| compound | space group | theory | result |
|---|---|---|---|
| intermetallic Ru<sub>5</sub>Pt | #187 | PBE | N(E) within ~0.2 eV of E<sub>F</sub> 0.899 states/eV per atom |
| gamma-La | - | rSCAN | N(E) within ~0.2 eV of E<sub>F</sub> 2.608 states/eV per atom; mean magnitude of the group velocity on the Fermi surface 3.133 10⁵ m/s |